Computed values

Compound	Space group	System	Method	Remark	Result
the reaction Hf(HI)(NH)* → Hf(NH)* + HI* on Hf/N-terminated HfN(100)	-	-	harmonic transition-state theory on optB88-vdW//rev-vdW-DF2	the same calculation in rev-vdW-DF2 missed its lab check on barriers; the program warned about an electronic state; freeing the products takes more than this barrier; a reactant or product has no intact minimum; further bonds break past the saddle	log10(kf/s⁻¹) at 200 °C 8.3; log10(kf/s⁻¹) at 300 °C 9.1; log10(kf/s⁻¹) at 400 °C 9.6
MoSi2	I4/mmm	Fe_Mo at the (110) stacking fault, with a shift of 1/4[1-11]	r2SCAN	not checked against measurements	segregation energy at the site closest to the fault plane (negative = bound) 0.296 eV; segregation energy at the lowest-energy site near the fault (negative = bound) -0.038 eV
Si	Fd-3m	undissociated screw dislocation, Burgers vector 1/2⟨110⟩, line along ⟨110⟩, core structure: glide set, reconstructed with a double period, dipole array with cores 19 Å apart	HSE06 on r2SCAN geometries	not checked against measurements	E/L (core + elastic) 0.932 eV/Å
Si2N2O	Cmc21	Zn on Si's site, in its lowest form at each charge	HSEsol	not checked against measurements	(-1/-2) CTL above the VBM 1.87 eV; pressure coefficient of ε(-1/-2) − EV 21 meV/GPa; pressure coefficient of EC − ε(-1/-2) 38 meV/GPa
hydroxylated α-Al2O3(0001) with a bridging OH density of 15.3 nm⁻²	-	band of the O-H stretch of OH bonded to two Al (the higher in wavenumber of 2 such; 3 modes per cell) at the reacting site before the step O-H* + SiMe3Cl → O-SiMe3* + HCl, 1.4 nm² cell	r2SCAN+rVV10	such values missed their lab check in r2SCAN+rVV10	intensity-weighted mean harmonic frequency 3865 1/cm; anharmonic frequency (Morse estimate) 3678 1/cm; ν̃_harm with H replaced by ²H 2813 1/cm
MFM capacitor of tetragonal (P4mm) KNbO3 (001) with its Ni-terminated NiAl(001) top and bottom electrodes shorted	-	17 cation planes thick, ending in NbO2, CsCl-type NiAl strained to fit the film, abrupt single-domain model, at the interface that the polarization points toward	r2SCAN+rVV10	not checked against measurements	surface density of contacts between the film's O and the electrode's Ni 12.7 per nm²; minimum O(film)–Ni(electrode) interatomic distance d_min 1.91 angstrom; average length of interfacial contacts between O atoms of the film and Ni atoms of the electrode 1.91 angstrom; surface density of contacts between the film's Nb and the electrode's Ni 25.4 per nm²; minimum Nb(film)–Ni(electrode) interatomic distance d_min 2.73 angstrom; average length of interfacial contacts between Nb atoms of the film and Ni atoms of the electrode 2.73 angstrom
initially clean rutile TiO2(110) with 0.9 adsorbed HF molecules per nm²	-	1.15 nm² cell	r2SCAN+rVV10	sensitive to the slab's thickness	average Bader charge on added H atoms coordinated to 1 O 0.62 e; r(H-O), average bond length for added H atoms bonded to 1 O 0.965 angstrom
polar o-phase of ZrO2 (Pca2₁)	-	(111) film at -3% biaxial strain, uniform polarization reversal through the tetragonal structure	HSE06 on r2SCAN+rVV10 geometries	the tetragonal structure is distorted	computed band gap (at the transition state) 5.69 eV
gaseous RuOF4	-	name: tetrafluorooxoruthenium	ωB97X-D3(BJ)	-	zero-point energy 0.370 eV; lowest harmonic frequency 100 1/cm; highest harmonic frequency 1201 1/cm
nitrogen substituting for oxygen in amorphous InGaZnO4 generated with a cooling rate of 270 K/ps	-	at an O site originally bonded to Ga at 1.90 Å, Ga at 2.04 Å, In at 2.12 Å, In at 2.30 Å	HSE06 (relaxed in HSE06)	a learned potential made the glass; not checked against measurements, and a related check on crystals missed; one site in one model	effective two-electron correlation energy (U_eff) -0.69 eV
diamond-cubic Ge	Fd-3m	Co on Ge's site	DD-RSH-CAM	a further charge may be stable; this method missed its lab check	highest stable defect charge state 0.00 e
Co dissolved interstitially in low-k organosilicate glass (SiCOH) with two CH3 groups for every three Si	-	charge +1, mean over cells	r2SCAN	the glass is a bond-switching model	Bader charge of Co at the highest-energy point of the migration path 0.80 e; total magnetisation at the diffusion saddle point 2 μB; closest-atom distance from Co in the transition-state configuration for migration 1.92 angstrom; glass strain energy at the top of the migration barrier 0.62 eV
SiH2OC(CH3)(CHC(CH3)(O))* → SiH2* + acac* on Ni(111)	-	acac: acetylacetonate	optB88-vdW//rev-vdW-DF2	the same calculation in rev-vdW-DF2 missed its lab check; the saddle has no imaginary mode on a rigid slab	activation barrier relative to the adsorbed reactant 0.62 eV
reaction of H2O with GeH(OH)(GeH3)2 in water to give GeH4 and GeH(OH)2(GeH3)	-	undissociated molecules at 1 mol/L in pure water, no explicit solvent	DLPNO-CCSD(T)/CBS//B3LYP-D4 plus ωB97M-V/SMD solvation	checked against only a few measurements	Gibbs free energy change for the reaction at 25 °C -12.7 kJ/mol
dissociative electron attachment to gas-phase SbH2F yielding SbH2⁻ + F	-	-	PBE0-D3(BJ)//ωB97X-D3(BJ)	not checked against measurements	thermochemical reaction threshold ΔE(0 K) 2.89 eV
gas-phase reaction Hf(CH3O)3Cp + SiH3NHSiH3 → Hf(N(SiH3)2)(CH3O)3 + CpH	-	second reactant: a molecular model of an imide bridge; surface modeled: silicon nitride	PBE0-D3(BJ)//ωB97X-D3(BJ)	not checked against measurements	ΔH‡(298 K) relative to separated reactants on the singlet surface 84.1 kJ/mol
TaPd2	Immm	(011) top surface, current in that plane and perpendicular to [100], single crystal with fully diffuse surfaces	r2SCAN + a Boltzmann size-effect model	not checked against measurements; its bulk resistivity comes from a calculation that missed its lab check	295 K resistivity of a square nanowire, 5 nm × 5 nm cross-section 67.5 μΩ·cm; 295 K resistivity of a square nanowire, 10 nm × 10 nm cross-section 47.5 μΩ·cm; 295 K resistivity of a square nanowire, 20 nm × 20 nm cross-section 37.1 μΩ·cm
monoclinic HfO2	P21/c	substitutional Pd impurity at the Hf site, net spin 0 μB at charge 0 and 1 μB at charge -1	r2SCAN	from an extrapolated curve; such barriers missed their lab check, and real ones can be far lower	classical barrier to electron trapping by the defect in charge state 0, from configuration-coordinate curves 0.73 eV
rearranged form of fluorinated β-Ga2O3(010), with terminal F and bridging F	-	recoil ejection of F from the surface, kick along the outward normal to the F atom, which has 1 F-Ga bond to the surface and is outermost, 1.37 nm² cell at 0 K	PBEsol on r2SCAN geometries	not checked against measurements	unrelaxed removal energy of neutral F (all atoms fixed) 5.50 eV
RhO(acac) on Rh(111)	-	acac: acetylacetonate	RPBE//rev-vdW-DF2	the same calculation in rev-vdW-DF2 missed its lab check	formation energy referenced to solid Rh and gas-phase CH4, H2O and H2 8.02 eV
amorphous SiO2 with 4.1 OH per nm²	-	reaction O-H* + Ru(EtCp)2 → O-Ru(EtCp)* + EtCpH (Ru(EtCp)2 = bis(ethylcyclopentadienyl)ruthenium) at a full inhibitor layer of butyltrihydroxysilane (bound by Si(nBu)(OH)3 + H* → SiC4H11O2* + H2O; 2.8 per nm²), 1.45 nm² cell, gas at 10 Pa	transition-state theory on r2SCAN+rVV10	not checked against measurements; from a constrained structure, not a true saddle; one patch of a glass that a learned potential made; the slab has a lower form; with estimated vibrations	log10 of the site-normalised net rate (s⁻¹) at 150 °C, parallel reactions not considered -29.7; log10 of the site-normalised net rate (s⁻¹) at 250 °C, parallel reactions not considered -24.7; log10 of the site-normalised net rate (s⁻¹) at 350 °C, parallel reactions not considered -21.2
clean (110) facet of Mo	-	reaction [C6H5N]H* + Hf(NMe2)4 → [C6H5N]Hf(NMe2)3* + HNMe2 (Hf(NMe2)4 = tetrakis(dimethylamido)hafnium) at a full inhibitor layer of aniline (bound by aniline → C6H6N* + ½ H2; 2.6 per nm²), 1.54 nm² cell, gas at 10 Pa	transition-state theory on optB88-vdW//r2SCAN+rVV10	not checked against measurements; with estimated vibrations	log10 of the site-normalised net rate (s⁻¹) at 150 °C, parallel reactions not considered -11.1; log10 of the site-normalised net rate (s⁻¹) at 250 °C, parallel reactions not considered -10.2; log10 of the site-normalised net rate (s⁻¹) at 350 °C, parallel reactions not considered -9.5
reaction Ge(GeH3)2(OH)-GeH3 + H2O (Ge-Ge cleavage, aqueous, Ge cluster model)	-	3 further explicit waters, in pure water, direct path with no adduct	ωB97M-V/C-PCM//B3LYP-D4	this method missed its lab check; no saddle was found, so a constrained structure stands in for it	relative Gibbs free energy of TS1 (Ge-O bond making, Ge-Ge bond breaking, 25 °C, separated reactants = 0) 156.5 kJ/mol
3C-SiC	F-43m	complex of a substitutional Al impurity at the Si site and a substitutional B impurity at the Si site, 3C polytype, charge 0, Cs symmetry, atom: the defect's B, with 3 C as neighbours	r2SCAN	-	ωE (stiffest axis, all other atoms clamped) 733 1/cm; middle principal Einstein frequency of the atom with the rest of the lattice held fixed 703 1/cm; Einstein-oscillator wavenumber ν̃_E for one atom vibrating along its axis of smallest force constant in an otherwise rigid lattice 499 1/cm
AlN(10-10), with one F on each top Al and one H on each top N	-	band of the N-H stretch of weakly hydrogen-bonded NH bonded to three Al (6 modes per cell), 0.9 nm² cell	r2SCAN+rVV10	-	average length of the stretching bonds 1.028 angstrom; longitudinal interatomic force constant (Cartesian IFC) of the bond 37.4 eV/Å²; d(H···F) 2.21 angstrom
In-Ga-Zn oxide (amorphous, 1:3:2 metal atomic ratio)	-	O atom (bonded to 3 Ga; 2.98 Å from the defect) at an O vacancy holding one H (charge +1; as H on metal; the missing O was bonded to 2 Ga and 1 Zn; nearest metals Ga at 1.9 Å, Zn at 1.9 Å, Ga at 2.4 Å, Ga at 3.7 Å and Zn at 3.9 Å)	r2SCAN	not checked against measurements; a learned potential made the glass; without the cell's charged background, about 0.2 eV higher per unit of positive charge; with the core hole its sign may differ	initial-state O 1s core-level binding energy shift relative to the O average in the defect-free film 0.54 eV; ΔEB(O 1s, initial state) with respect to the same site in the defect-free cell 0.21 eV
fragmentation of adsorbed CH2NCH2 into CH2N and CH2 adspecies on Si-terminated t-WSi2(112)	-	-	optB88-vdW//rev-vdW-DF2	the same calculation in rev-vdW-DF2 missed its lab check; the surface itself rearranges	activation barrier relative to the adsorbed reactant 1.72 eV
wurtzite CdSe	-	Na interstitial	HSE06	a lower state may be missing; this method missed its lab check	highest stable defect charge state 1 e; lowest stable charge state 0.00 e
amorphous MoO3 with 4.1 OH/nm² (model of the native oxide on Mo)	-	reaction O-[C3H9Si]* + MoO2Cl2 → O-MoOCl2(O[C3H9Si])* at a full inhibitor layer of (dimethylamino)trimethylsilane (bound by SiMe3(NMe2) + H* → SiC3H9* + C2H7N; 2.7 per nm²), 1.46 nm² cell, gas at 10 Pa	transition-state theory on ωB97M-V//r2SCAN+rVV10	not checked against measurements; from a constrained structure, not a true saddle; one patch of a glass that a learned potential made; with estimated vibrations	log10 k_fwd (k_fwd in s⁻¹, adsorbed reactant) at 400 °C 5.5
OH-terminated a-WO3 (4.1 OH/nm²) as a model for tungsten native oxide	-	bis(acetylacetonato)dicarbonylruthenium adsorbed, 1.46 nm² cell	r2SCAN+rVV10	one patch of a glass that a learned potential made	supercell dipole moment change due to adsorption, positive when the positive end points to the vacuum 0.21 e Å; ZPE correction to the adsorption energy 0.03 eV; entropy change on adsorption (harmonic approximation, 250 °C, 1 bar) -239 J/(mol K)
gas-phase reaction BiMe2 → BiMe + Me	-	-	a collision-limit estimate on r2SCAN-D4//PBE0-D3(BJ)	not checked against measurements	upper-limit estimate of log10(k∞ / s⁻¹) at T = 200 °C 0.5; upper-limit estimate of log10(k∞ / s⁻¹) at T = 300 °C 3.4; upper-limit estimate of log10(k∞ / s⁻¹) at T = 400 °C 5.4
initially bare Al(111), after adsorbing 3.6 Br per nm²	-	0.83 nm² cell	RPBE//r2SCAN+rVV10	r2SCAN+rVV10 missed its lab check on level shifts	electronic work function 4.82 eV; work function change relative to the unmodified surface 0.80 eV